First-principles data

compound  symmetry  case  functional  remark  result
GeSi7  C2/m  P substituting for Ge, 1 in 6  hybrid DFT (HSE06)  -  calculated gap between filled and empty levels 0.000 eV
SnSi2Ge3  Pm  Ga substituting for Si (site 4 of 4), 25% Ga  hybrid DFT (HSE06)  -  calculated gap between filled and empty levels 0.000 eV
In6PAs2Sb3  P3m1  Te substituting for As (site 2 of 2), 1 in 6  DFT-PBEsol  -  calculated gap between filled and empty levels 0.000 eV
Rb2NaCuF6  Fm-3m  -  DD-RSH-CAM  -  calculated gap between filled and empty levels 8.886 eV; largest spin moment on one atom 1.510 μB
orthorhombic Cd2SnO4  -  neutral tin self-interstitial (Sn_i), 28-atom cell  DFT-PBEsol  -  calculated gap between filled and empty levels 0.000 eV
Cd3Zn2S5  Imm2  neutral cadmium self-interstitial (Cd_i), 30-atom cell  M11  -  calculated gap between filled and empty levels 5.634 eV
GaAl2PAs2  P3m1  substitutional sulfur on the phosphorus site (S_P) (next to 1 Al and 3 Ga), 1 in 8  DFT-PBEsol  -  calculated gap between filled and empty levels 0.000 eV
In3Ga2As5  C2  -  WC  -  calculated gap between filled and empty levels 0.016 eV
Zn3S2Te  P3m1  I substituting for S (site 1 of 2), 25% I  revTPSS  doubtful: the moment doesn't fit the electron count, so bands are partly filled on this k-mesh  calculated gap between filled and empty levels 0.000 eV
SnGe12Si3  Pm  P substituting for Ge (site 9 of 12), 1 in 24  hybrid DFT (HSE06)  -  calculated gap between filled and empty levels 0.000 eV
Ga5Al2As7  Imm2  neutral gallium vacancy (V_Ga) (site 1 of 3), 28-atom cell  HISS  -  calculated gap between filled and empty levels 0.000 eV
In6GaSb7  P1  neutral antimony-on-indium antisite (Sb_In) (site 6 of 6), 28-atom cell  DFT (r2SCAN)  -  calculated gap between filled and empty levels 0.000 eV